First-principles data

Li3VO4·8H2O (P1), hole carriers by HSE06 with spin–orbit coupling (remark: The holes are so heavy that they may hop rather than move in bands, which the calculation assumes) → S at carrier concentration 1e+18 cm⁻³ and T = 900 K 847 μV K⁻¹, S at carrier concentration 1e+19 cm⁻³ and T = 900 K 649 μV K⁻¹, S at carrier concentration 1e+20 cm⁻³ and T = 900 K 450 μV K⁻¹, S at carrier concentration 1e+21 cm⁻³ and T = 900 K 250 μV K⁻¹
CdGa4As4Se (R3m), electrons in the conduction band by HSE06 with spin–orbit coupling → S at carrier concentration 1e+18 cm⁻³ and T = 900 K -304 μV K⁻¹, S at carrier concentration 1e+19 cm⁻³ and T = 900 K -143 μV K⁻¹
C2H3AgN4 (C2/c), electrons by r²SCAN with spin–orbit coupling → S at carrier concentration 1e+18 cm⁻³ and T = 900 K -696 μV K⁻¹, S at carrier concentration 1e+19 cm⁻³ and T = 900 K -498 μV K⁻¹, S at carrier concentration 1e+20 cm⁻³ and T = 900 K -301 μV K⁻¹, S at carrier concentration 1e+21 cm⁻³ and T = 900 K -113 μV K⁻¹
As2TeSe2 (R-3m), electrons in the conduction band by HSE06 with spin–orbit coupling → S at carrier concentration 1e+18 cm⁻³ and T = 900 K -205 μV K⁻¹, S at carrier concentration 1e+19 cm⁻³ and T = 900 K -321 μV K⁻¹, S at carrier concentration 1e+20 cm⁻³ and T = 900 K -212 μV K⁻¹, S at carrier concentration 1e+21 cm⁻³ and T = 900 K -101 μV K⁻¹
Rb2CuTaS4 (Fddd), hole carriers by r²SCAN with spin–orbit coupling → S at carrier concentration 1e+18 cm⁻³ and T = 900 K 813 μV K⁻¹, S at carrier concentration 1e+19 cm⁻³ and T = 900 K 615 μV K⁻¹, S at carrier concentration 1e+20 cm⁻³ and T = 900 K 416 μV K⁻¹, S at carrier concentration 1e+21 cm⁻³ and T = 900 K 217 μV K⁻¹
PrOI (P4/nmm), electrons in the conduction band by r²SCAN with spin–orbit coupling → S at carrier concentration 1e+18 cm⁻³ and T = 900 K -776 μV K⁻¹, S at carrier concentration 1e+19 cm⁻³ and T = 900 K -578 μV K⁻¹, S at carrier concentration 1e+20 cm⁻³ and T = 900 K -380 μV K⁻¹, S at carrier concentration 1e+21 cm⁻³ and T = 900 K -188 μV K⁻¹
K2BaMo2O8 (R-3m), electrons by HSE06 with spin–orbit coupling → S at carrier concentration 1e+18 cm⁻³ and T = 900 K -828 μV K⁻¹, S at carrier concentration 1e+19 cm⁻³ and T = 900 K -629 μV K⁻¹, S at carrier concentration 1e+20 cm⁻³ and T = 900 K -431 μV K⁻¹, S at carrier concentration 1e+21 cm⁻³ and T = 900 K -235 μV K⁻¹
AgSbTeO6 (P-31c), electrons in the conduction band by HSE06 with spin–orbit coupling → S at carrier concentration 1e+18 cm⁻³ and T = 900 K -505 μV K⁻¹, S at carrier concentration 1e+19 cm⁻³ and T = 900 K -309 μV K⁻¹, S at carrier concentration 1e+20 cm⁻³ and T = 900 K -134 μV K⁻¹
Ba2ZrS4 (I4/mmm), holes by HSE06 with spin–orbit coupling → S at carrier concentration 1e+18 cm⁻³ and T = 900 K 755 μV K⁻¹, S at carrier concentration 1e+19 cm⁻³ and T = 900 K 572 μV K⁻¹, S at carrier concentration 1e+20 cm⁻³ and T = 900 K 376 μV K⁻¹, S at carrier concentration 1e+21 cm⁻³ and T = 900 K 194 μV K⁻¹
GeAsP (P21), holes by r²SCAN with spin–orbit coupling (remark: The undoped crystal's own electrons and holes change the coefficient by 10 μV/K or more up to 10¹⁸ per cm³ at 900 K, and the second set's often at heavier doping and lower temperature too. Those values hang on the gap, and on giving electrons and holes the same relaxation time. r2SCAN usually makes a gap too narrow. HSE06 gives these bands a gap of 1.42 eV) → S at carrier concentration 1e+18 cm⁻³ and T = 900 K 670 μV K⁻¹, S at carrier concentration 1e+19 cm⁻³ and T = 900 K 510 μV K⁻¹, S at carrier concentration 1e+20 cm⁻³ and T = 900 K 315 μV K⁻¹, S at carrier concentration 1e+21 cm⁻³ and T = 900 K 140 μV K⁻¹
C6H12CaO14P2 (P-1), electrons in the conduction band by HSE06 with spin–orbit coupling → S at carrier concentration 1e+18 cm⁻³ and T = 900 K -729 μV K⁻¹, S at carrier concentration 1e+19 cm⁻³ and T = 900 K -530 μV K⁻¹, S at carrier concentration 1e+20 cm⁻³ and T = 900 K -331 μV K⁻¹, S at carrier concentration 1e+21 cm⁻³ and T = 900 K -127 μV K⁻¹
Zr3Pd4Bi2Sb2 (I-42m), electrons in the conduction band by r²SCAN with spin–orbit coupling (remark: The undoped crystal's own electrons and holes change the coefficient by 10 μV/K or more up to 10¹⁸ per cm³ at 600 K and up to 10¹⁹ at 900 K, and the second set's often at heavier doping and lower temperature too. Those values hang on the gap, and on giving electrons and holes the same relaxation time. HSE06 gives these bands a gap of 0.58 eV) → S at carrier concentration 1e+18 cm⁻³ and T = 900 K -85 μV K⁻¹, S at carrier concentration 1e+19 cm⁻³ and T = 900 K -274 μV K⁻¹, S at carrier concentration 1e+20 cm⁻³ and T = 900 K -272 μV K⁻¹, S at carrier concentration 1e+21 cm⁻³ and T = 900 K -141 μV K⁻¹
AsSe2 (C2/m), electrons in the conduction band by r²SCAN with spin–orbit coupling (remark: The undoped crystal's own electrons and holes change the coefficient by 10 μV/K or more up to 10¹⁹ per cm³ at 900 K, and the second set's often at heavier doping and lower temperature too. Those values hang on the gap, and on giving electrons and holes the same relaxation time. r2SCAN usually makes a gap too narrow. HSE06 gives these bands a gap of 1.06 eV) → S at carrier concentration 1e+18 cm⁻³ and T = 900 K -152 μV K⁻¹, S at carrier concentration 1e+19 cm⁻³ and T = 900 K -440 μV K⁻¹, S at carrier concentration 1e+20 cm⁻³ and T = 900 K -276 μV K⁻¹, S at carrier concentration 1e+21 cm⁻³ and T = 900 K -102 μV K⁻¹
Cu2SnTe3 (Imm2), hole carriers by r²SCAN with spin–orbit coupling (remark: The undoped crystal's own electrons and holes change the coefficient by 10 μV/K or more up to 10²⁰ per cm³ at 300 K, up to 10²⁰ at 600 K and up to 10²¹ at 900 K, and the second set's often at heavier doping and lower temperature too. Those values, of which some even have their sign reversed, hang on the overlap, and on giving electrons and holes the same relaxation time. r2SCAN can close a real gap. HSE06 gives these bands no gap) → S at carrier concentration 1e+18 cm⁻³ and T = 900 K -15 μV K⁻¹, S at carrier concentration 1e+19 cm⁻³ and T = 900 K -12 μV K⁻¹, S at carrier concentration 1e+20 cm⁻³ and T = 900 K 8 μV K⁻¹, S at carrier concentration 1e+21 cm⁻³ and T = 900 K 78 μV K⁻¹
9R perovskite BaSiO3, hole carriers by r²SCAN with spin–orbit coupling → S at carrier concentration 1e+18 cm⁻³ and T = 900 K 741 μV K⁻¹, S at carrier concentration 1e+19 cm⁻³ and T = 900 K 543 μV K⁻¹, S at carrier concentration 1e+20 cm⁻³ and T = 900 K 346 μV K⁻¹, S at carrier concentration 1e+21 cm⁻³ and T = 900 K 164 μV K⁻¹
Rb2LiVO4 (Cmc21), hole carriers by HSE06 with spin–orbit coupling (remark: The holes are so heavy that they may hop rather than move in bands, which the calculation assumes) → S at carrier concentration 1e+18 cm⁻³ and T = 900 K 834 μV K⁻¹, S at carrier concentration 1e+19 cm⁻³ and T = 900 K 635 μV K⁻¹, S at carrier concentration 1e+20 cm⁻³ and T = 900 K 437 μV K⁻¹, S at carrier concentration 1e+21 cm⁻³ and T = 900 K 238 μV K⁻¹
Ca3GeN3 (R-3), hole carriers by r²SCAN with spin–orbit coupling (remark: The undoped crystal's own electrons and holes change the coefficient by 10 μV/K or more up to 10¹⁸ per cm³ at 600 K and up to 10¹⁹ at 900 K, and the second set's often at heavier doping and lower temperature too. Those values, of which some even have their sign reversed, hang on the gap, and on giving electrons and holes the same relaxation time. r2SCAN usually makes a gap too narrow. HSE06 gives these bands a gap of 1.26 eV) → S at carrier concentration 1e+18 cm⁻³ and T = 900 K -31 μV K⁻¹, S at carrier concentration 1e+19 cm⁻³ and T = 900 K 467 μV K⁻¹, S at carrier concentration 1e+20 cm⁻³ and T = 900 K 354 μV K⁻¹, S at carrier concentration 1e+21 cm⁻³ and T = 900 K 158 μV K⁻¹
B2CS (I-42d), electrons in the conduction band by HSE06 with spin–orbit coupling → S at carrier concentration 1e+18 cm⁻³ and T = 900 K -614 μV K⁻¹, S at carrier concentration 1e+19 cm⁻³ and T = 900 K -417 μV K⁻¹, S at carrier concentration 1e+20 cm⁻³ and T = 900 K -228 μV K⁻¹, S at carrier concentration 1e+21 cm⁻³ and T = 900 K -78 μV K⁻¹
C6H5O3PSn (Cc), holes by r²SCAN with spin–orbit coupling (remark: The holes are so heavy that they may hop rather than move in bands, which the calculation assumes) → S at carrier concentration 1e+18 cm⁻³ and T = 900 K 801 μV K⁻¹, S at carrier concentration 1e+19 cm⁻³ and T = 900 K 603 μV K⁻¹, S at carrier concentration 1e+20 cm⁻³ and T = 900 K 404 μV K⁻¹, S at carrier concentration 1e+21 cm⁻³ and T = 900 K 203 μV K⁻¹
YAgSn2Se4 (P2/m), hole carriers by r²SCAN with spin–orbit coupling (remark: The undoped crystal's own electrons and holes change the coefficient by 10 μV/K or more up to 10¹⁸ per cm³ at 600 K and up to 10¹⁹ at 900 K, and the second set's often at heavier doping and lower temperature too. Those values hang on the gap, and on giving electrons and holes the same relaxation time. r2SCAN usually makes a gap too narrow. HSE06 gives these bands a gap of 0.90 eV) → S at carrier concentration 1e+18 cm⁻³ and T = 900 K 164 μV K⁻¹, S at carrier concentration 1e+19 cm⁻³ and T = 900 K 408 μV K⁻¹, S at carrier concentration 1e+20 cm⁻³ and T = 900 K 288 μV K⁻¹, S at carrier concentration 1e+21 cm⁻³ and T = 900 K 109 μV K⁻¹
Ba3GeO4 (Pmn21), electrons in the conduction band by r²SCAN with spin–orbit coupling → S at carrier concentration 1e+18 cm⁻³ and T = 900 K -762 μV K⁻¹, S at carrier concentration 1e+19 cm⁻³ and T = 900 K -564 μV K⁻¹, S at carrier concentration 1e+20 cm⁻³ and T = 900 K -368 μV K⁻¹, S at carrier concentration 1e+21 cm⁻³ and T = 900 K -183 μV K⁻¹
Au3SbS3 (R3c), hole carriers by HSE06 with spin–orbit coupling → S at carrier concentration 1e+18 cm⁻³ and T = 900 K 679 μV K⁻¹, S at carrier concentration 1e+19 cm⁻³ and T = 900 K 482 μV K⁻¹, S at carrier concentration 1e+20 cm⁻³ and T = 900 K 293 μV K⁻¹, S at carrier concentration 1e+21 cm⁻³ and T = 900 K 144 μV K⁻¹
W3MoSe8 (P-6m2), electrons in the conduction band by HSE06 with spin–orbit coupling → S at carrier concentration 1e+18 cm⁻³ and T = 900 K -698 μV K⁻¹, S at carrier concentration 1e+19 cm⁻³ and T = 900 K -504 μV K⁻¹, S at carrier concentration 1e+20 cm⁻³ and T = 900 K -309 μV K⁻¹, S at carrier concentration 1e+21 cm⁻³ and T = 900 K -136 μV K⁻¹
MgAl2Cl8 (C2/c), electrons in the conduction band by HSE06 with spin–orbit coupling → S at carrier concentration 1e+18 cm⁻³ and T = 900 K -536 μV K⁻¹, S at carrier concentration 1e+19 cm⁻³ and T = 900 K -340 μV K⁻¹, S at carrier concentration 1e+20 cm⁻³ and T = 900 K -158 μV K⁻¹
Sc4Ti3O12 (P1), electrons in the conduction band by HSE06 with spin–orbit coupling → S at carrier concentration 1e+18 cm⁻³ and T = 900 K -802 μV K⁻¹, S at carrier concentration 1e+19 cm⁻³ and T = 900 K -604 μV K⁻¹, S at carrier concentration 1e+20 cm⁻³ and T = 900 K -406 μV K⁻¹, S at carrier concentration 1e+21 cm⁻³ and T = 900 K -212 μV K⁻¹
CaPt3O6 (Cmmm), electrons in the conduction band by r²SCAN with spin–orbit coupling (remark: The undoped crystal's own electrons and holes change the coefficient by 10 μV/K or more up to 10¹⁹ per cm³ at 300 K, up to 10²⁰ at 600 K and up to 10²¹ at 900 K, and the second set's often at heavier doping and lower temperature too. Those values, of which some even have their sign reversed, hang on the gap, and on giving electrons and holes the same relaxation time. r2SCAN usually makes a gap too narrow. HSE06 gives these bands a gap of 1.02 eV) → S at carrier concentration 1e+18 cm⁻³ and T = 900 K 149 μV K⁻¹, S at carrier concentration 1e+19 cm⁻³ and T = 900 K 143 μV K⁻¹, S at carrier concentration 1e+20 cm⁻³ and T = 900 K 72 μV K⁻¹, S at carrier concentration 1e+21 cm⁻³ and T = 900 K -175 μV K⁻¹
LaScO3 (R-3c), hole carriers by r²SCAN with spin–orbit coupling → S at carrier concentration 1e+18 cm⁻³ and T = 900 K 815 μV K⁻¹, S at carrier concentration 1e+19 cm⁻³ and T = 900 K 618 μV K⁻¹, S at carrier concentration 1e+20 cm⁻³ and T = 900 K 424 μV K⁻¹, S at carrier concentration 1e+21 cm⁻³ and T = 900 K 256 μV K⁻¹
gamma-InSe (R3m), electrons in the conduction band by HSE06 with spin–orbit coupling → S at carrier concentration 1e+18 cm⁻³ and T = 900 K -379 μV K⁻¹, S at carrier concentration 1e+19 cm⁻³ and T = 900 K -194 μV K⁻¹, S at carrier concentration 1e+20 cm⁻³ and T = 900 K -90 μV K⁻¹
NaCl-type SnS, electrons in the conduction band by HSE06 with spin–orbit coupling → S at carrier concentration 1e+18 cm⁻³ and T = 900 K -16 μV K⁻¹, S at carrier concentration 1e+19 cm⁻³ and T = 900 K -41 μV K⁻¹, S at carrier concentration 1e+20 cm⁻³ and T = 900 K -142 μV K⁻¹, S at carrier concentration 1e+21 cm⁻³ and T = 900 K -75 μV K⁻¹
CdGeAsP (I212121), hole carriers by r²SCAN with spin–orbit coupling (remark: The undoped crystal's own electrons and holes change the coefficient by 10 μV/K or more up to 10¹⁸ per cm³ at 900 K, and the second set's often at heavier doping and lower temperature too. Those values hang on the gap, and on giving electrons and holes the same relaxation time. r2SCAN usually makes a gap too narrow. HSE06 gives these bands a gap of 1.07 eV) → S at carrier concentration 1e+18 cm⁻³ and T = 900 K 393 μV K⁻¹, S at carrier concentration 1e+19 cm⁻³ and T = 900 K 440 μV K⁻¹, S at carrier concentration 1e+20 cm⁻³ and T = 900 K 261 μV K⁻¹, S at carrier concentration 1e+21 cm⁻³ and T = 900 K 121 μV K⁻¹
BiTe2 (C2/m), electrons in the conduction band by r²SCAN with spin–orbit coupling (remark: The undoped crystal's own electrons and holes change the coefficient by 10 μV/K or more up to 10¹⁸ per cm³ at 300 K, up to 10¹⁹ at 600 K and up to 10²⁰ at 900 K, and the second set's often at heavier doping and lower temperature too. Those values, of which some even have their sign reversed, hang on the gap, and on giving electrons and holes the same relaxation time. r2SCAN usually makes a gap too narrow. HSE06 gives these bands a gap of 0.15 eV) → S at carrier concentration 1e+18 cm⁻³ and T = 900 K 9 μV K⁻¹, S at carrier concentration 1e+19 cm⁻³ and T = 900 K -17 μV K⁻¹, S at carrier concentration 1e+20 cm⁻³ and T = 900 K -138 μV K⁻¹, S at carrier concentration 1e+21 cm⁻³ and T = 900 K -72 μV K⁻¹
BiCdO2Cl (P21/m), electrons in the conduction band by HSE06 with spin–orbit coupling → S at carrier concentration 1e+18 cm⁻³ and T = 900 K -674 μV K⁻¹, S at carrier concentration 1e+19 cm⁻³ and T = 900 K -476 μV K⁻¹, S at carrier concentration 1e+20 cm⁻³ and T = 900 K -284 μV K⁻¹, S at carrier concentration 1e+21 cm⁻³ and T = 900 K -124 μV K⁻¹